Simulation summary

Ba2ZnN2 [I4/mmm, #139] by DFT (PBEsol) (remark: doubtful) -> electron effective mass m* 0.93 m_0
SrCaZnN2 [Cmcm, #63] by DFT (PBEsol) -> electron effective mass m* 0.35 m_0
YScN2 [P-4m2, #115] by DFT (PBEsol) (remark: without LO-TO splitting) -> highest optical phonon frequency at Γ 578 cm^-1
TiMoC [P3m1, #156] by RPBE -> DOS within ~0.2 eV of EF 0.623 states/eV per atom, average Fermi velocity 2.067 10⁵ m/s, orientationally averaged unscreened plasma frequency 2.286 eV, basal-plane Drude plasma energy ħω_p 2.258 eV, Drude plasma frequency for light polarized along c 2.340 eV, direction-averaged resistivity scaling figure of merit (ρ0λ) 18.98 10⁻¹⁶ Ω m²